{"formula": "gas-phase reaction La(OEt)3 + NH3 → La(NH2)(OEt)2 + EtOH", "xc": "transition-state theory on ωB97M(2)//PBE0-D3(BJ)", "remark": "not checked against measurements; the saddle lies below the separated products; the reactants first form a complex; the barrier from the reactants' complex may be much higher", "log10 of the pseudo-first-order rate constant in s⁻¹ at 100 Pa of co-reactant and 200 °C": -1.4, "log10 of the pseudo-first-order rate constant in s⁻¹ at 100 Pa of co-reactant and 300 °C": 0.3, "log10 of the pseudo-first-order rate constant in s⁻¹ at 100 Pa of co-reactant and 400 °C": 1.6}
{"formula": "the aqueous cleavage of the Ge-O bond of GeH2(SiH3)-OH (a cluster model of SiGe) by F⁻", "case": "3 further explicit waters, etchant at 1 mol/L, associative path", "xc": "DLPNO-CCSD(T)/CBS//B3LYP-D4 plus ωB97M-V/SMD solvation", "remark": "this method missed its lab check; rough, as its top isn't a saddle", "Gibbs free energy barrier at 25 °C (largest rise from the reactants or any preceding minimum) [kJ/mol]": 90.5, "common logarithm of the transition-state theory (TST) rate per bond per second in 1 molar etchant at 25 °C": -3.1}
{"formula": "4H polytype of SiC (P6₃mc) with phosphorus substituted for 2.08% of its carbon atoms (1.0×10²¹ dopants per cm³)", "case": "ordered neutral h-site dopants, 4 Si neighbors, undoped-host lattice (r2SCAN), site sym. 3m, w/o SOC", "xc": "HSE06 on r2SCAN geometries", "remark": "not checked against measurements; another form is close in energy, and other methods may prefer it", "ratio of free-electron concentration to dopant concentration": 1}
{"formula": "cubic perovskite BaNbO₃", "sg": "Pm3̄m, #221", "case": "after r2SCAN structural relaxation", "xc": "r2SCAN + SOC + Boltzmann transport with a constant relaxation time", "remark": "the same calculation in r2SCAN missed its lab check on Hall coefficients for a constant mean free path", "ordinary Hall coefficient for ω_cτ ≪ 1 at 295 K (R_H < 0 for electrons) [×10⁻¹⁰ m³/C]": -3.17}
{"formula": "LuNi2Ge2", "sg": "I4/mmm", "xc": "TASK", "remark": "not checked against measurements", "ρ₀λ product along a (constant mean free path approximation) [×10⁻¹⁶ Ω m²]": 12.1, "product of bulk resistivity and electron mean free path for current along c, with constant mean free path [×10⁻¹⁶ Ω m²]": 8.80, "product of bulk resistivity and electron mean free path, averaged over current directions, with constant mean free path [×10⁻¹⁶ Ω m²]": 10.8}
{"formula": "free-standing (001) slab of polar orthorhombic (Pca21) Hf₀.₅Zr₀.₅O₂ with 6 cation layers", "case": "2 Cl in place of one O at a substitution density of 1 per 26 Å² on each surface, polar axis [001], Hf and Zr occupying alternate planes, face polarity assigned from the original cut", "xc": "HSE06 on r2SCAN+rVV10 geometries", "remark": "not checked against measurements", "E_rel of the parent crystal (reference: bulk monoclinic P21/c) [meV per cation]": 67.1}
{"formula": "amorphous SiO2 with 4.1 OH per nm²", "case": "C atom (in a molecule with no bond to the surface; bonded to 3 H and C; one of 4 alike) of intact adsorbed SiH2(NEt2)2, coverage 0.69 per nm²", "xc": "r2SCAN ΔSCF on r2SCAN+rVV10 geometries", "remark": "its lab check passed, but had no case like this; one small patch, and a learned potential made the glass; the surface is metastable, as it has a lower form", "C 1s binding energy (referenced to the vacuum level of the adsorbate-free surface, calibrated to one measured line) [eV]": 290.11}
{"formula": "monoclinic HfO₂", "case": "osmium at the hafnium position, spin magnetic moments of 1 and 0 μB in charge states -1 and -2, respectively", "xc": "DD-r2SCAN", "(-/2-) defect level above the top of the valence band [eV]": 5.16, "(-/2-) defect level below the bottom of the conduction band [eV]": 1.42}
{"formula": "Al–N(CH₃)₂ bond cleavage in Al(N(CH₃)₂)2Cl* giving Al(N(CH₃)₂)Cl* + N(CH₃)₂* on the Al termination of RuAl(100)", "xc": "optB88-vdW//rev-vdW-DF2", "remark": "this method puts whole depositions too far uphill", "ΔE_rxn (species adsorbed separately) [eV]": 0.90}
{"formula": "amorphous MoO₃ with 4.1 OH/nm² (model of the native oxide on Mo)", "case": "reaction Mo(CO)6 → Mo(CO)5* + CO, 1.46 nm² of surface per supercell", "xc": "rev-vdW-DF2//r2SCAN+rVV10", "remark": "not checked against measurements; one patch of a glass that a learned potential made", "reaction energy to the fully separated products, referenced to the separated reactants [eV]": 0.36}
{"formula": "HCOO on F-precovered Mo(110) (7.1 F/nm²)", "case": "slab area 1.12 × 10⁻¹⁴ cm² per cell", "xc": "rev-vdW-DF2", "remark": "this method missed its lab check on clean surfaces; the layer rearranges into a higher form than its reference, and a lower one may exist", "energy of formation from H₂O(g), CH₄(g) and H₂(g) [eV]": 0.24, "change in adsorbate binding energy from the clean surface (positive = weakened, negative = strengthened) [eV]": 0.39}
{"formula": "Ni2Si", "sg": "Pnma", "case": "randomly placed Ni vacancies, 12.0 per 100 lattice sites, or 18% of the Ni sites, atoms at rest, averaged over directions", "xc": "LDA + Kubo-Greenwood on PBEsol geometries", "remark": "not checked against measurements", "residual electrical resistivity [uOhm cm]": 77.6, "residual resistivity per unit defect concentration [μΩ cm per % of sites]": 6.5}
{"formula": "alpha-AlF₃", "sg": "R3̄c, #167", "case": "magnesium in an interstitial position, each chemical potential set to the energy per atom of the pure element", "xc": "r2SCAN with HSE06 band edges", "remark": "a lower state may be missing; an unsure finite-size correction; not checked against measurements", "formation energy (E_F = E_g/2) [eV]": -1.75, "stable charge state q at midgap E_F [e]": 2}
{"formula": "tetragonal ZrH₂", "case": "after r2SCAN structural relaxation", "xc": "LAK", "ρ₀λ product along a (constant mean free path approximation) [×10⁻¹⁶ Ω m²]": 19.6, "product of bulk resistivity and electron mean free path for current along c, with constant mean free path [×10⁻¹⁶ Ω m²]": 18.3, "ρλ product (constant mean free path, from the direction-averaged conductivity) [×10⁻¹⁶ Ω m²]": 19.1}
{"formula": "h-BN", "sg": "P63/mmc", "case": "interstitial H next to interstitial H, at the measured lattice, charge +1, spin 1/2, about Cs symmetry, nucleus: N with 3 B at 1.46 Å, 1.86 Å from the atom with the most spin", "xc": "PBEsol on HSE06 geometries", "remark": "this charge is never the stable one", "a_iso(¹⁴N) [MHz]": 14.2, "nitrogen-14 anisotropic hyperfine parameter (A∥ − a)/2 [MHz]": 7.21, "quadrupolar coupling constant C_Q for nitrogen-14 [MHz]": 0.94, "spin-up minus spin-down electron count in the atom's Voronoi cell [electrons]": 0.133}
{"formula": "C", "sg": "Fd3̄m, #227", "case": "under [100] uniaxial tensile stress", "xc": "r2SCAN", "σ_true (tension, ε = 15%) [GPa]": 137.2, "σ_true (tension, ε = 17.5%) [GPa]": 153.7, "σ_true (tension, ε = 20%) [GPa]": 167.8, "σ_true (tension, ε = 22.5%) [GPa]": 180.2, "σ_true (tension, ε = 25%) [GPa]": 190.6, "σ_true (tension, ε = 27.5%) [GPa]": 199.1}
{"formula": "4H-SiC", "sg": "P63mc", "case": "N on C's site next to a vacancy of C, 4H polytype, charge 0, spin 1/2, on the hexagonal site of C and the quasi-cubic site of C, about Cs symmetry, nucleus: C with 4 Si at 1.87 to 1.89 Å, 1.88 Å from the atom with the most spin, mean of 2 alike", "xc": "r2SCAN on HSE06 geometries", "spin-up minus spin-down electron count in the atom's Voronoi cell [electrons]": 0.017}
{"formula": "neutral N atom interacting with a neutral Ba atom in vacuum", "case": "lowest electronic state found, relative to the separated-atom limit", "xc": "scalar-relativistic CCSD(T)", "remark": "not checked against measurements; less sure, as one determinant describes the pair poorly", "pair potential V(r) at r = 0.3 Å [eV]": 2918.2}
{"formula": "reduced-density amorphous InGaZnO₄ (ρ = 5.53 g cm⁻³)", "case": "O atom (bonded to 1 In, 1 Ga and 1 Zn; to 1 In, 1 Ga and 2 Zn without the defect; 2.59 Å from the defect) at an O vacancy (charge +2; the missing O was bonded to 3 In and 1 Zn; nearest metals In at 2.2 Å, In at 2.4 Å, In at 2.8 Å, In at 3.3 Å and Zn at 3.5 Å)", "xc": "r2SCAN", "remark": "such values missed their lab check; a learned potential made the glass; includes a lasting rearrangement of the glass", "electric quadrupole coupling constant C_Q of the O-17 nucleus [MHz]": 4.50, "η_Q": 0.82}
{"formula": "amorphous Si₃N₄, surface groups: 4.3 NH₂/nm² + 4.3 NH/nm²", "case": "reaction N-H* + Hf(NMe2)4 → N-Hf(NMe2)3* + HNMe2 (Hf(NMe2)4 = tetrakis(dimethylamido)hafnium) at a full inhibitor layer of HCOOH (bound by HCOOH + NH2* → CHO2* + NH3; 4.3 per nm²), cell footprint 1.16 nm², gas pressure set to 10 Pa", "xc": "transition-state theory on ωB97M-V//r2SCAN+rVV10", "remark": "not checked against measurements; an unconfirmed saddle; its edge-sharing tetrahedra may be unusually reactive; one patch of a glass that a learned potential made; the slab has a lower form; with estimated vibrations", "Arrhenius activation energy of the reaction from the adsorbed state at 250 °C [eV]": 0.71, "log10(k/s⁻¹) from the adsorbed state at 250 °C": 6.3, "log k_b (base 10, backward reaction, s⁻¹) at 250 °C": 5.9, "base-10 logarithm of the reactive sticking coefficient, 250 °C": -4.9}
{"formula": "HfO₂ in the tetragonal P42/nmc structure with Ca replacing 3.12% of the cations, charge-balanced by vacancies on 1.56% of the O sites", "case": "epitaxially strained to the (001) plane of the polar phase at -3% biaxial strain, in its own lowest-energy orientation, single Hf₃₁CaO₆₃ SQS", "xc": "r2SCAN+rVV10", "remark": "not checked against measurements", "shortest lattice parameter of the pseudocubic cell [angstrom]": 4.871, "pseudocubic lattice parameter b_pc, with a_pc ≤ b_pc ≤ c_pc [angstrom]": 5.078, "longest pseudocubic lattice parameter [angstrom]": 5.220}
{"formula": "CH₂CH* dissociation to C₂H₂* + H* at the (111) surface of copper", "xc": "optB88-vdW//rev-vdW-DF2", "remark": "the same calculation in rev-vdW-DF2 missed its lab check", "activation energy from the adsorbed reactant [eV]": 0.96}
{"formula": "Ga(NMe2)3 adsorbed on hydroxylated α-Al2O3(0001), with 15.3 bridging OH per nm²", "case": "molecular adsorption, coverage 0.73 nm⁻²", "xc": "r2SCAN+rVV10", "shortest Ga(adsorbate)-O(surface) bond length [angstrom]": 2.04, "minimum H-bond length, surface O-H···N (H···acceptor distance) [angstrom]": 1.66, "largest adsorption-induced change in Ga-N bond length [angstrom]": 0.109, "largest adsorption-induced change in C-N bond length [angstrom]": 0.014}
{"formula": "F⁻-induced Si–C bond scission in SiF₃–CH₃ (low-k SiCOH cluster model) in aqueous solution", "case": "plus 2 explicit H2O, etchant conc. 1 M, proceeding associatively on a path other than the lowest found", "xc": "ωB97M-V/C-PCM//B3LYP-D4", "remark": "this method missed its lab check; rough, as a constrained structure stands in for a saddle", "Gibbs free energy barrier at 25 °C (largest rise from the reactants or any preceding minimum) [kJ/mol]": 128.0}
{"formula": "an isolated pair of neutral Fe and Os atoms", "case": "lowest electronic state found, spin-unrestricted", "xc": "scalar-relativistic ωB97M-V", "remark": "unlike r2SCAN's", "excess of α over β electrons at an interatomic distance of 1.6 Å": 2}
{"formula": "trifluoroacetylacetone (enol) adsorbed on bare anatase TiO2(101)", "case": "coverage 0.86 per nm², intact", "xc": "r2SCAN+rVV10", "shortest O(adsorbate)-Ti(surface) bond length [angstrom]": 2.19, "largest adsorption-induced change in O-H bond length [angstrom]": -0.048, "largest adsorption-induced change in C-O bond length [angstrom]": 0.012, "maximum change in C–C bond length upon adsorption [angstrom]": -0.011}
{"formula": "bare CoSi2(111), ending in a Si-Co-Si trilayer", "case": "surface Co atom (bonded to 7 Si, and to Si of the adsorbate; 0.5 Å below the adsorbate-free surface's top heavy atom) beside reacted SiH4 (split into SiH3 (on Co) and H (on Co and Si)), coverage 0.91 per nm²", "xc": "RPBE ΔSCF on r2SCAN+rVV10 geometries", "remark": "its lab check passed, but had no case like this; its calibration, in a metal, may not carry over; other products may be lower", "Co 2p3/2 core-level binding energy (CLBE, Fermi-level reference, aligned to one measured peak) [eV]": 778.58}
{"formula": "[NbOF₃(OH)(H₂O)]⁻ in aqueous solution", "case": "six-coordinate, distorted octahedral, singlet spin state", "xc": "B3LYP-D4/C-PCM with no outer waters", "shortest Nb–F bond distance [angstrom]": 1.965, "length of the longest niobium–fluorine bond [angstrom]": 1.977, "bond length R(Nb–O_oxo) [angstrom]": 1.739, "Nb–OH bond length [angstrom]": 1.962, "r(Nb–O_water) [angstrom]": 2.488}
{"formula": "clean TiN(100)", "case": "reaction [C6H5N]H* + Mo(NMe2)4 → [C6H5N]Mo(NMe2)3* + HNMe2 (Mo(NMe2)4 = tetrakis(dimethylamido)molybdenum) at a full inhibitor layer of aniline (bound by aniline → C6H6N* + ½ H2; 4.5 per nm²), less one molecule per cell,, cell footprint 1.78 nm², gas pressure set to 10 Pa", "xc": "transition-state theory on r2SCAN+rVV10", "remark": "not checked against measurements; with estimated vibrations", "log10 of the net turnover frequency in s⁻¹ at 150 °C, neglecting competing reactions": -21.0, "log10 of the net turnover frequency in s⁻¹ at 250 °C, neglecting competing reactions": -18.3, "log10 of the net turnover frequency in s⁻¹ at 350 °C, neglecting competing reactions": -16.4}
{"formula": "gaseous (tert-butyl)tris(dimethylamido)tin (Sn(tBu)(NMe2)3)", "case": "Sn atom (bonded to 3 N and C), molecule in vacuo", "xc": "PBEsol ΔSCF on r2SCAN+rVV10 geometries", "core-level Sn 3d5/2 binding-energy shift (relative to Sn bonded to 4 C in gaseous SnMe4) [eV]": -0.09}
{"formula": "gas-phase reaction TiCl3(OtBu) → TiCl2(OtBu) + Cl", "xc": "a collision-limit estimate on r2SCAN-D4//PBE0-D3(BJ)", "remark": "not checked against measurements", "log10 of an upper bound on the high-pressure rate constant in s⁻¹ at 200 °C": -28.8, "log10 of an upper bound on the high-pressure rate constant in s⁻¹ at 300 °C": -20.7, "log10 of an upper bound on the high-pressure rate constant in s⁻¹ at 400 °C": -15.1}
{"formula": "amorphous In-Zn oxide (In:Zn = 5:1)", "case": "O atom (bonded to 3 In; 2.26 Å from the defect) at interstitial H (charge -1; as a hydroxyl; nearest metals In at 2.4 Å, In at 2.7 Å, In at 2.7 Å, In at 2.7 Å and In at 2.8 Å)", "xc": "r2SCAN", "remark": "not checked against measurements; a learned potential made the glass; it may ionize in a larger cell; metals trap two of the electrons, and in HSE06 such forms are almost never as stable as charge +1; without the cell's charged background, about 0.2 eV higher per unit of positive charge; with the core hole its sign may differ", "O 1s XPS binding energy shift (initial-state approximation) referenced to the mean of all O sites in the defect-free film [eV]": -0.08, "O 1s BE shift (initial state only, same atom, defective minus pristine) [eV]": -0.17}